Simulation summary

| Crystal | Symmetry | Case | Functional | Frequency below which phonons contribute 50% of κL in 100 nm grains [1/cm] | Frequency below which phonons contribute 90% of κL in 100 nm grains [1/cm] |
|---|---|---|---|---|---|
| SrAlSiH | P3m1, #156 | absolute temperature 600 K | r2SCAN | 93 | 301 |
| BaMo₂(P₂O₇)₂ | C2/c, #15 | absolute temperature 600 K | r2SCAN+U | 64 | 305 |
| SrUP₂S₈ | P4₂/mbc, #135 | absolute temperature 600 K | r2SCAN+rVV10 | 33 | 76 |
| Nd₃Si₂S₈I | C2/c, #15 | absolute temperature 300 K | r2SCAN | 39 | 159 |
| CuZnF₄ | C2/c, #15 | absolute temperature 300 K | r2SCAN | 66 | 257 |
| Ba2OBr2 | Ibam | at 300 K | r2SCAN+rVV10 | 41 | 309 |
| Mn2CrSe6 | C2/m | at 300 K | r2SCAN+rVV10 | 65 | 112 |
| beta-Ca₃Al₂N₄ | - | absolute temperature 300 K | r2SCAN | 100 | 369 |
| Sm₂ThS₅ | Pnma, #62 | absolute temperature 300 K | r2SCAN | 45 | 127 |
| CsDyZnSe₃ | Cmcm, #63 | absolute temperature 300 K | r2SCAN+rVV10 | 46 | 136 |
| LuWO₄ | P2/c, #13 | absolute temperature 300 K | r2SCAN+U | 79 | 328 |
| BiFePtO₆ | P3̄1c, #163 | absolute temperature 600 K | r2SCAN+U | 75 | 154 |
| SrMnO₂I | Cmcm, #63 | absolute temperature 300 K | r2SCAN+U | 141 | 357 |
| Ga4Al2O9 | P-3c1 | at 300 K | r2SCAN | 108 | 243 |
| Cs₂Pt₃Se₄ | Fmmm, #69 | absolute temperature 300 K | r2SCAN+rVV10 | 41 | 92 |
| Rb2ZrAs2S6 | P-3 | at 300 K | r2SCAN+rVV10 | 41 | 127 |
| BiAsSe | Pnma | at 600 K | r2SCAN+rVV10 | 47 | 172 |
| In₂GeSe | I4̄2d, #122 | absolute temperature 300 K | r2SCAN+rVV10 | 45 | 100 |
| CaSiTeO₆ | P312, #149 | absolute temperature 300 K | r2SCAN | 113 | 245 |
| Gd₂SiO₅ | C2/c, #15 | absolute temperature 300 K | r2SCAN | 55 | 188 |
| Mg₉Si₅ | P6₃/m, #176 | absolute temperature 600 K | r2SCAN | 65 | 221 |
| LaTmO3 | Pnma | at 300 K | r2SCAN | 62 | 285 |
| BaLa2S4 | I-42d | at 600 K | r2SCAN+rVV10 | 45 | 113 |
| Pr2Te4O11 | C2/c | at 600 K | r2SCAN | 43 | 221 |